Simulation summary

Calculations on a tin adatom on rhodium (111) with DFT (PBEsol) yield a shortest distance to an Rh atom at the transition state of the lowest-barrier hop of 2.56 Å, a height h at the TS of the most favorable hop, above the top atom of the clean surface of 2.16 Å, a q_Bader at the saddle point of the easiest hop of 0.55 e and a Hirshfeld spin moment (absolute value) of the diffusing adatom at the top of the lowest hopping barrier of 0.00 μB.